At the RPBE level, ruthenium substituted for silicon at the (110) twin boundary in MnP-structured NiSi (one solute atom per 0.68 nm²) (remark: not checked against measurements) shows a solute segregation energy to the energetically preferred site from a substitutional site in bulk NiSi (negative if bound) of -1.14 eV.